Computed values

We ran PBEsol on In1 N3 Y2 [P-3m1] (lattice fixed to that of Sc2InN3) and found that its G_VRH is 153.4 GPa, its polycrystalline Young's modulus (Hill) is 399.1 GPa, its elastic stiffness constant C11 is 552.7 GPa, its elastic stiffness constant C12 is 225.3 GPa and its elastic stiffness constant C13 is 243.8 GPa.